DFT results

Sr2OsGa (R3m)
functional: r2SCAN+SOC
remark: doubtful
mean Fermi velocity: 3.585 10⁵ m/s